{"compound": "RuCo4Si5", "space_group": "Cmmm", "method": "PET-OMat-S (machine-learned potential)", "atomic volume [A^3/atom]": 11.2}
{"compound": "CaMgAuIn", "space_group": "Cmc2_1", "system": "(010) surface, 10.4 Å film", "method": "r2SCAN", "near-Fermi-level density of states (DOS, window half-width ≈ 0.2 eV) [states/eV per atom]": 0.490}
{"compound": "SnSbAs2", "space_group": "R3m", "system": "Bi-for-Sn substitution, 14.3% Bi", "method": "rVV10", "near-Fermi-level density of states (DOS, window half-width ≈ 0.4 eV) [states/eV per atom]": 0.447}
{"compound": "Ag4TiTe4", "space_group": "I-42m", "system": "Hf-for-Ti substitution, 1 in 4", "method": "PET-MAD-S 1.6 (machine-learned potential)", "ΔE_sub [eV]": -0.23}
{"compound": "ordered Ti2Ta0.5Nb0.5P", "space_group": "Amm2", "method": "r2SCAN", "ΔHf [eV/atom]": -0.88}
{"compound": "RhNi2Zn3", "space_group": "P4/mmm", "system": "(101) surface, 5.5 Å film", "method": "AM05", "remark": "doubtful: it includes the strain energy of another functional's geometry", "E_surf [J m-2]": 2.55}
{"compound": "V2Se3", "space_group": "P2_1/m", "system": "P-for-Se substitution (3-fold site), 1 in 18", "method": "PET-OMat-S (machine-learned potential)", "ΔE_sub [eV]": 0.89}
{"compound": "Au5Ag2", "space_group": "C2/c", "system": "(110) surface, 9.3 Å film", "method": "BLYP", "near-Fermi-level density of states (DOS, window half-width ≈ 0.2 eV) [states/eV per atom]": 0.278}